Simulation summary

At the ωB97M-V//PBE0-D3(BJ) level, the gas-phase reaction MoCl3(OH)2 → MoCl3(OH) + OH (remark: not checked against measurements) shows a bond dissociation enthalpy at 298 K of 268.5 kJ mol⁻¹, a ΔG (298 K, 1 bar) of 219 kJ mol⁻¹, a ΔG (500 K, 1 bar) of 185 kJ mol⁻¹ and a ΔG (700 K, 1 bar) of 153 kJ mol⁻¹.

According to CCSD(T)//PBE0-D3(BJ), the gas-phase reaction Se(NCO)2 → Se(NCO) + NCO (remark: not checked against measurements) has a bond dissociation enthalpy at 298 K of 247.7 kJ mol⁻¹.

According to PBE0-D3(BJ), the gas-phase reaction ScCp2(NMe2) → ScCp2 + NMe2 (remark: not checked against measurements) has a bond dissociation enthalpy at 298 K of 299.7 kJ mol⁻¹ and a ΔS of reaction at T = 298 K and p = 1 bar of 218 J/(mol K).

According to ωB97M(2)//PBE0-D3(BJ), the gas-phase reaction La(dmamp)3 → La(dmamp)2 + dmamp (dmamp: 1-dimethylamino-2-methyl-2-propoxo) (remark: not checked against measurements; the functionals disagree widely) has a bond dissociation enthalpy at 298 K of 514.9 kJ mol⁻¹.

According to r²SCAN-D4//PBE0-D3(BJ), the gas-phase reaction WH5 → WH4 + H (remark: not checked against measurements) has a bond dissociation enthalpy at 298 K of 228.8 kJ mol⁻¹.

According to ωB97M(2)//PBE0-D3(BJ), the gas-phase reaction Ga(iBu)Cl2 → GaCl2 + iBu (remark: not checked against measurements) has a bond dissociation enthalpy at 298 K of 311.6 kJ mol⁻¹.

According to ωB97M(2)//PBE0-D3(BJ), the gas-phase reaction TiI(NMe2)3 → Ti(NMe2)3 + I has a bond dissociation enthalpy at 298 K of 357.4 kJ mol⁻¹.

According to CCSD(T)//PBE0-D3(BJ), the gas-phase reaction GeCl(NH2)3 → Ge(NH2)3 + Cl has a bond dissociation enthalpy at 298 K of 413.6 kJ mol⁻¹.

According to CCSD(T)//PBE0-D3(BJ), the gas-phase reaction GaMe2(OiPr) → GaMe2 + OiPr (remark: not checked against measurements) has a bond dissociation enthalpy at 298 K of 417.7 kJ mol⁻¹.

At the ωB97M(2)//PBE0-D3(BJ) level, the gas-phase reaction Ta(vinyl)F4 → TaF4 + vinyl (remark: not checked against measurements) shows a bond dissociation enthalpy at 298 K of 332.1 kJ mol⁻¹.

According to ωB97M-V//PBE0-D3(BJ), the gas-phase reaction GaCl3(NHMe2) → GaCl3 + HNMe2 (remark: this method missed its lab check) has a bond dissociation enthalpy at 298 K of 156.6 kJ mol⁻¹, a ΔG (298 K, 1 bar) of 108 kJ mol⁻¹, a ΔG (500 K, 1 bar) of 73 kJ mol⁻¹ and a ΔG (700 K, 1 bar) of 39 kJ mol⁻¹.

At the r²SCAN-D4//PBE0-D3(BJ) level, the gas-phase reaction SiMe3(dmae) → SiMe3 + dmae (dmae: 2-dimethylaminoethoxo) (remark: not checked against measurements) shows a bond dissociation enthalpy at 298 K of 432.6 kJ mol⁻¹.

At the ωB97M(2)//PBE0-D3(BJ) level, the gas-phase reaction HfF4(NHMe2) → HfF4 + HNMe2 (remark: not checked against measurements) shows a bond dissociation enthalpy at 298 K of 119.9 kJ mol⁻¹.

At the CCSD(T)//PBE0-D3(BJ) level, the gas-phase reaction SiH2I2 → SiHI2 + H shows a bond dissociation enthalpy at 298 K of 364.1 kJ mol⁻¹.

According to ωB97M(2)//PBE0-D3(BJ), the gas-phase reaction SeH(NEt2) → SeH + NEt2 (remark: not checked against measurements) has a bond dissociation enthalpy at 298 K of 207.2 kJ mol⁻¹.

At the ωB97M-V//PBE0-D3(BJ) level, the gas-phase reaction TiCl4(C2H4) → TiCl4 + C2H4 (remark: not checked against measurements; a ligand is only loosely held) shows a bond dissociation enthalpy at 298 K of 6.2 kJ mol⁻¹, a ΔG (298 K, 1 bar) of -24 kJ mol⁻¹, a ΔG (500 K, 1 bar) of -48 kJ mol⁻¹ and a ΔG (700 K, 1 bar) of -73 kJ mol⁻¹.

According to PBE0-D3(BJ), the gas-phase reaction TeMe(NCO) → TeMe + NCO (remark: not checked against measurements; spin-orbit coupling is treated only roughly) has a bond dissociation enthalpy at 298 K of 251.2 kJ mol⁻¹ and a ΔS of reaction at T = 298 K and p = 1 bar of 143 J/(mol K).

At the ωB97M(2)//PBE0-D3(BJ) level, the gas-phase reaction GeMe(OH)3 → GeMe(OH)2 + OH (remark: not checked against measurements) shows a bond dissociation enthalpy at 298 K of 452.3 kJ mol⁻¹.

At the ωB97M(2)//PBE0-D3(BJ) level, the gas-phase reaction BiCl2I → BiCl2 + I (remark: not checked against measurements) shows a bond dissociation enthalpy at 298 K of 192.1 kJ mol⁻¹.

According to ωB97M(2)//PBE0-D3(BJ), the gas-phase reaction Cu(nacnac)(NCMe) → Cu(nacnac) + MeCN (NCMe: acetonitrile, nacnac: N,N'-dimethyl-2,4-pentanediiminato) (remark: this method missed its lab check) has a bond dissociation enthalpy at 298 K of 91.4 kJ mol⁻¹.

According to CCSD(T)//PBE0-D3(BJ), the gas-phase reaction SnCpCl3 → SnCl3 + Cp (remark: not checked against measurements) has a bond dissociation enthalpy at 298 K of 229.6 kJ mol⁻¹.

At the ωB97M-V//PBE0-D3(BJ) level, the gas-phase reaction Zr(nPr)Cl3 → ZrCl3 + nPr (remark: not checked against measurements) shows a bond dissociation enthalpy at 298 K of 278.7 kJ mol⁻¹, a ΔG (298 K, 1 bar) of 225 kJ mol⁻¹, a ΔG (500 K, 1 bar) of 188 kJ mol⁻¹ and a ΔG (700 K, 1 bar) of 151 kJ mol⁻¹.

At the PBE0-D3(BJ) level, the gas-phase reaction MoCl5(C2H4) → MoCl5 + C2H4 (remark: this method missed its lab check) shows a bond dissociation enthalpy at 298 K of 24.9 kJ mol⁻¹ and a ΔS of reaction at T = 298 K and p = 1 bar of 153 J/(mol K).

At the ωB97M-V//PBE0-D3(BJ) level, the gas-phase reaction MgCp(SH) → MgCp + SH (remark: not checked against measurements) shows a bond dissociation enthalpy at 298 K of 365.4 kJ mol⁻¹, a ΔG (298 K, 1 bar) of 331 kJ mol⁻¹, a ΔG (500 K, 1 bar) of 306 kJ mol⁻¹ and a ΔG (700 K, 1 bar) of 280 kJ mol⁻¹.